Simulation summary

Rb2TiBr4I2 [#12] by HSE06 hybrid DFT -> volume per atom 37.3 Å3/atom
Nb2Si25C27 [#119], intermediate pair configuration by MS-B86bl (remark: doubtful: it includes the strain energy of another functional's geometry) -> defect pairing energy (negative when pairing is favourable) -0.106 eV
PdAu4Ag4 [#139], (001) surface, t_film = 6.0 Å by r2SCAN meta-GGA -> workfunction 4.67 eV
TiPd, thin (100)-oriented layer, thickness ≈ 11 Å, Pt substituted for the outermost Pd by r2SCAN meta-GGA -> DOS within ~0.2 eV of EF 0.980 states/eV per atom
Lu3ScC2F4 [#8] by r2SCAN meta-GGA -> Debye temperature from elastic wave velocities 415.0 K
Ta3Si5C8 [P3m1] by HSEsol -> DOS within ~0.4 eV of EF 0.224 states/eV per atom
ScNbP [#62], (010) surface, t_film = 7.1 Å by HSE06 hybrid DFT -> DOS within ~0.2 eV of EF 0.486 states/eV per atom
TaVO5 [#62], Ge_O center (site 3 of 4), 1 in every 20 substituted by HSE06 hybrid DFT -> lattice constant a 12.12 Å, lattice parameter b 5.589 Å, lattice parameter c 6.843 Å, average nearest-neighbor distance at the doped site 1.934 Å, relative change in volume per atom 1.000 %
Zr2CoNiSb2 [#122], (110) surface, t_film = 4.3 Å by HISS (remark: doubtful: it includes the strain energy of another functional's geometry) -> surface formation energy 1.68 J/m2
Y5Pd4In [#123], (110) surface, t_film = 9.9 Å by MACE-MPA-0 (machine-learned potential) -> surface formation energy 0.82 J/m2
Ru2Co3 [#71], (001) surface, t_film = 12.6 Å by r²SCAN+rVV10 -> magnetic moment 1.57 μ_B/atom
BaFe2B2O7 [R32], S substituting for O (2-fold site), 1 in 28 by HISS (remark: not the ground state) -> theoretical largest Eg near the Fermi energy 3.606 eV, theoretical HOMO-LUMO energy gap ΔEHL 3.606 eV, net magnetic moment of the simulation cell (spin only) 40 μ_B, highest spin moment of any atom 4.053 μ_B